First-principles data

rev-vdW-DF2//r2SCAN+rVV10 predicts that the reaction O(surface) + 2 HF(g) → 2 F(surface) + H2O(g) on initially clean (100) surface of MgO after 0.7 O per nm² have each been replaced by 2 F (surface unit cell of 1.41 nm²) (remark: not checked against measurements) has a mean differential reaction energy over the range from zero to this coverage of -1.33 eV.
rev-vdW-DF2//r2SCAN+rVV10 predicts that the reaction HI(g) → I(surface) + 1/2 H2(g) on I/Ir(111) with 11.8 I atoms nm⁻² adsorbed on the originally clean surface (surface unit cell of 0.76 nm²) (remark: r2SCAN+rVV10 missed its lab check; a rebuilt layer, which a real surface needn't reach) has a mean differential reaction energy over the range from zero to this coverage of -0.91 eV.